DFT results

With MACE-MPA-0 (machine-learned potential), we obtain for Nb4N5 (I4/m) (+1.5% uniaxial strain along [100], other dimensions held) a strain energy of 2.553 meV per atom and a σ_uniaxial (tensile > 0) of 4.644 GPa.